When ZrWTi<sub>2</sub>N<sub>4</sub> in P-3m1 (applied [1-100]–[11-20] shear of +6.75%) is calculated with SevenNet-l3i5 (machine-learned potential), the energy relative to the unstrained cell is 16.98 meV/atom and the shear stress is 7.415 GPa.
When SnSi6C7 in R3m (-2% biaxial strain in the (0001) plane) is calculated with PET-OMat-S (machine-learned potential), the energy relative to the unstrained cell is 14.02 meV/atom and the mean in-plane stress, positive in tension is -10.50 GPa.
We ran MACE-MPA-0 (machine-learned potential) on ordered Mg<sub>0.5</sub>Zn<sub>0.5</sub> in P6<sub>3</sub>/mmc (+2.4% uniaxial strain parallel to [0001]) and found that its energy relative to the unstrained cell is 1.318 meV/atom and its uniaxial stress, positive in tension is 0.959 GPa.
We ran DFT-PBEsol on B<sub>4</sub>P<sub>2</sub>AsSb in Pmm2 (+2% uniaxial strain parallel to [001]) and found that its energy relative to the unstrained cell is 4.149 meV/atom and its uniaxial stress, positive in tension is 5.028 GPa.
When ordered Sn<sub>0.5</sub>Si<sub>0.25</sub>Ge<sub>0.25</sub>O<sub>2</sub> in P1 (ε<sub>biax</sub> = -1.6% in the (010) plane) is calculated with DFT-r2SCAN, the energy relative to the unstrained cell is 1.165 meV/atom and the mean in-plane stress, positive in tension is -0.609 GPa.
We ran SevenNet-0 (machine-learned potential) on GaAs (+1% uniaxial strain parallel to [110]) and found that its energy relative to the unstrained cell is 0.527 meV/atom and its uniaxial stress, positive in tension is 0.710 GPa.
We ran DFT-PBEsol on Ga3AlAs4 in P3m1 (+0.5% biaxial strain in the (0001) plane) and found that its energy relative to the unstrained cell is 0.575 meV/atom and its mean in-plane stress, positive in tension is 0.807 GPa.
We ran revPBE on an isolated sheet of MoSe<sub>2</sub> (+1% in-plane biaxial strain) and found that its energy relative to the unstrained cell is 2.404 meV/atom and its mean in-plane stress, positive in tension is 1.163 N/m.
We ran CHGNet 0.3.0 (machine-learned potential) on GeSi2O6 in C222 (+1.2% biaxial strain in the (001) plane) and found that its energy relative to the unstrained cell is 1.312 meV/atom and its mean in-plane stress, positive in tension is 1.170 GPa.
We ran SevenNet-l3i5 (machine-learned potential) on GaAl3O6 in R3 (+1.2% biaxial strain in the (0001) plane) and found that its energy relative to the unstrained cell is 4.057 meV/atom and its mean in-plane stress, positive in tension is 5.877 GPa.
We ran SevenNet-0 (machine-learned potential) on TaV<sub>2</sub>MoSe<sub>6</sub> in R3 (ε<sub>biax</sub> = +1.5% in the (0001) plane) and found that its energy relative to the unstrained cell is 1.836 meV/atom and its mean in-plane stress, positive in tension is 0.958 GPa.
When Co2ZrSi2 in I4/mmm (-2.25% uniaxial strain along [110], other dimensions held) is calculated with SevenNet-0 (machine-learned potential), the energy relative to the unstrained cell is 5.733 meV/atom and the uniaxial stress, positive in tension is -6.296 GPa.